RPBE + harmonic transition-state theory on rescaled r²SCAN geometries and vibrations gives carbon interstitial migration in RuTi (Pm-3m, #221) (p(CH4) = p(H2) = 1 bar, assuming a dilute solution and no compound formation) (remark: not checked against measurements) a log₁₀ of the permeability Φ (atoms m⁻¹ s⁻¹) at 100 °C of -26.9, a log₁₀ of the permeability Φ (atoms m⁻¹ s⁻¹) at 400 °C of -2.5 and a log₁₀ of the permeability Φ (atoms m⁻¹ s⁻¹) at 800 °C of 9.0.
r²SCAN + harmonic transition-state theory predicts that C migration by the interstitial mechanism in Ta4N3 (I4/mmm) (on the way C takes a site of N and pushes that atom out, in the fastest direction, within the (001) plane, under 1 bar each of CH4 and H2, as if the solution stayed dilute and no compound formed) (remark: not checked against measurements; a lower path may have been missed; beyond the dilute limit, so only a formal value) has a log₁₀ of the permeability Φ (atoms m⁻¹ s⁻¹) at 400 °C of -7.9 and a log₁₀ of the permeability Φ (atoms m⁻¹ s⁻¹) at 800 °C of 5.7.
PBEsol + harmonic transition-state theory on rescaled r²SCAN geometries and vibrations predicts that S migration by the interstitial mechanism in MoSi2 (I4/mmm) (in the fastest direction, within the (001) plane, under 1 bar each of H2S and H2, as if the solution stayed dilute and no compound formed) (remark: not checked against measurements) has a log₁₀ of the permeability Φ (atoms m⁻¹ s⁻¹) at 100 °C of -78.7, a log₁₀ of the permeability Φ (atoms m⁻¹ s⁻¹) at 400 °C of -34.9 and a log₁₀ of the permeability Φ (atoms m⁻¹ s⁻¹) at 800 °C of -14.5.
r²SCAN + harmonic transition-state theory predicts that oxygen interstitial migration in NiSi2 (Fm-3m, #225) (p(H2O) = p(H2) = 1 bar, assuming a dilute solution and no compound formation) (remark: not checked against measurements) has a log₁₀ of the permeability Φ (atoms m⁻¹ s⁻¹) at 100 °C of -9.6, a log₁₀ of the permeability Φ (atoms m⁻¹ s⁻¹) at 400 °C of 4.0 and a log₁₀ of the permeability Φ (atoms m⁻¹ s⁻¹) at 800 °C of 10.4.
r²SCAN+rVV10 + harmonic transition-state theory on rescaled r²SCAN geometries and vibrations gives O migration by the interstitial mechanism in TaB2 (P6/mmm) (in the fastest direction, within the (001) plane, under 1 bar each of H2O and H2, as if the solution stayed dilute and no compound formed) (remark: not checked against measurements; the real crystal is probably full of vacancies, unlike this ideal one; a lower path may have been missed) a log₁₀ of the permeability Φ (atoms m⁻¹ s⁻¹) at 100 °C of -42.7, a log₁₀ of the permeability Φ (atoms m⁻¹ s⁻¹) at 400 °C of -14.8 and a log₁₀ of the permeability Φ (atoms m⁻¹ s⁻¹) at 800 °C of -1.7.
RPBE + harmonic transition-state theory on rescaled r²SCAN geometries and vibrations gives nitrogen interstitial migration in CNb (Fm-3m, #225) (p(NH3) = p(H2) = 1 bar, assuming a dilute solution and no compound formation) (remark: not checked against measurements; the defect's cell may have distorted, which slightly raises its energy; the barrier differs much at the rougher settings that chose the path) a log₁₀ of the permeability Φ (atoms m⁻¹ s⁻¹) at 100 °C of -51.7, a log₁₀ of the permeability Φ (atoms m⁻¹ s⁻¹) at 400 °C of -18.0 and a log₁₀ of the permeability Φ (atoms m⁻¹ s⁻¹) at 800 °C of -2.2.
r²SCAN + harmonic transition-state theory gives I migration by the interstitial mechanism in RhSi (Pnma) (at rest I takes a site of Si and pushes that atom out, in the fastest direction, along [010], under 1 bar each of HI and H2, as if the solution stayed dilute and no compound formed) (remark: not checked against measurements; the lowest interstitial has a host atom off its site, which may take a high barrier to reach; the small cell strains the interstitial, raising its energy; the small cell strains the saddle, raising its energy; one saddle of the network is mostly a move of host atoms, with an assumed prefactor; a lower path may have been missed) a log₁₀ of the permeability Φ (atoms m⁻¹ s⁻¹) at 100 °C of -104.9, a log₁₀ of the permeability Φ (atoms m⁻¹ s⁻¹) at 400 °C of -50.9 and a log₁₀ of the permeability Φ (atoms m⁻¹ s⁻¹) at 800 °C of -25.7.
r²SCAN + harmonic transition-state theory predicts that S migration by the interstitial mechanism in Ru (P63/mmc) (in the fastest direction, within the (001) plane, under 1 bar each of H2S and H2, as if the solution stayed dilute and no compound formed) (remark: not checked against measurements; the small cell strains the interstitial, raising its energy; the small cell strains the saddle, raising its energy) has a log₁₀ of the permeability Φ (atoms m⁻¹ s⁻¹) at 100 °C of -48.9, a log₁₀ of the permeability Φ (atoms m⁻¹ s⁻¹) at 400 °C of -18.3 and a log₁₀ of the permeability Φ (atoms m⁻¹ s⁻¹) at 800 °C of -4.1.
RPBE + harmonic transition-state theory on rescaled r²SCAN geometries and vibrations predicts that B migration by the interstitial mechanism in Ru2Al3 (I4/mmm) (in the fastest direction, within the (001) plane, under 1 bar each of B2H6 and H2, as if the solution stayed dilute and no compound formed) (remark: not checked against measurements; beyond the dilute limit, so only a formal value) has a log₁₀ of the permeability Φ (atoms m⁻¹ s⁻¹) at 400 °C of 8.1 and a log₁₀ of the permeability Φ (atoms m⁻¹ s⁻¹) at 800 °C of 15.4.
r²SCAN+rVV10 + harmonic transition-state theory on rescaled r²SCAN geometries and vibrations predicts that argon interstitial migration in NW (Pm-3m, #221) (lowest-energy state has Ar occupying a N site with that N displaced, Ar partial pressure 1 bar, assuming dilute solution and no compound) (remark: not checked against measurements; the lowest interstitial has a host atom off its site, which may take a high barrier to reach; in the undisturbed crystal it would dissolve less, bind to vacancies much more strongly and perhaps move faster; the small cell strains the interstitial, raising its energy; one saddle of the network is mostly a move of host atoms, with an assumed prefactor; a lower path may have been missed; reaching this path from the most stable site may cost more) has a log₁₀ of the permeability Φ (atoms m⁻¹ s⁻¹) at 100 °C of -158.1, a log₁₀ of the permeability Φ (atoms m⁻¹ s⁻¹) at 400 °C of -80.9 and a log₁₀ of the permeability Φ (atoms m⁻¹ s⁻¹) at 800 °C of -45.1.
PBEsol + harmonic transition-state theory on rescaled r²SCAN geometries and vibrations predicts that argon interstitial migration in CoSi2 (Fm-3m, #225) (lowest-energy state has Ar occupying a Co site with that Co displaced, Ar partial pressure 1 bar, assuming dilute solution and no compound) (remark: not checked against measurements; the small cell strains the saddle, raising its energy; one saddle of the network is mostly a move of host atoms, with an assumed prefactor; an unconverged hop may be higher; a lower path may have been missed) has a log₁₀ of the permeability Φ (atoms m⁻¹ s⁻¹) at 100 °C of -119.8, a log₁₀ of the permeability Φ (atoms m⁻¹ s⁻¹) at 400 °C of -59.3 and a log₁₀ of the permeability Φ (atoms m⁻¹ s⁻¹) at 800 °C of -31.2.
PBEsol + harmonic transition-state theory on rescaled r²SCAN geometries and vibrations predicts that sulfur interstitial migration in Al3Sc (Pm-3m, #221) (p(H2S) = p(H2) = 1 bar, assuming a dilute solution and no compound formation) (remark: not checked against measurements) has a log₁₀ of the permeability Φ (atoms m⁻¹ s⁻¹) at 400 °C of -1.5.
RPBE + harmonic transition-state theory gives carbon interstitial migration in Co (P6_3/mmc, #194) (ferromagnetic, along the fastest direction, in the (001) plane, CH4 and H2 partial pressures of 1 bar each, assuming a dilute solution and no compound formation) (remark: this method missed its lab check on diffusivities) a log₁₀ of the permeability Φ (atoms m⁻¹ s⁻¹) at 100 °C of -13.1, a log₁₀ of the permeability Φ (atoms m⁻¹ s⁻¹) at 400 °C of 5.4 and a log₁₀ of the permeability Φ (atoms m⁻¹ s⁻¹) at 800 °C of 14.2.
RPBE + harmonic transition-state theory on rescaled r²SCAN geometries and vibrations gives oxygen interstitial migration in CTa2 (P-3m1, #164) (highest-D direction, (001) in-plane, exposed to H2O and H2 each at 1 bar, Henrian behavior and no compound precipitation assumed) (remark: not checked against measurements; one saddle of the network is mostly a move of host atoms, with an assumed prefactor) a log₁₀ of the permeability Φ (atoms m⁻¹ s⁻¹) at 100 °C of -8.7, a log₁₀ of the permeability Φ (atoms m⁻¹ s⁻¹) at 400 °C of 4.1 and a log₁₀ of the permeability Φ (atoms m⁻¹ s⁻¹) at 800 °C of 10.2.
r²SCAN + harmonic transition-state theory predicts that O migration by the interstitial mechanism in VSi2 (P6222) (in the fastest direction, within the (001) plane, under 1 bar each of H2O and H2, as if the solution stayed dilute and no compound formed) (remark: not checked against measurements; a lower path may have been missed) has a log₁₀ of the permeability Φ (atoms m⁻¹ s⁻¹) at 100 °C of -19.6, a log₁₀ of the permeability Φ (atoms m⁻¹ s⁻¹) at 400 °C of -2.1 and a log₁₀ of the permeability Φ (atoms m⁻¹ s⁻¹) at 800 °C of 6.3.
r²SCAN+rVV10 + harmonic transition-state theory on rescaled r²SCAN geometries and vibrations gives chlorine interstitial migration in B2Hf (P6/mmm, #191) (fastest direction: [001], at 1 bar HCl and 1 bar H2, dilute limit, compound formation neglected) (remark: not checked against measurements) a log₁₀ of the permeability Φ (atoms m⁻¹ s⁻¹) at 100 °C of -175.5, a log₁₀ of the permeability Φ (atoms m⁻¹ s⁻¹) at 400 °C of -89.5 and a log₁₀ of the permeability Φ (atoms m⁻¹ s⁻¹) at 800 °C of -49.6.